Q: What does GGA-PBEsol give for Ag2In(001) in Pnma (film thickness 13.2 Å)?
A: The work function is 4.24 eV.

Q: What does HSE12s give for a sheet of Hf3S2Se2Te2 in C2 (2 layers)?
A: The electron affinity is 4.92 eV.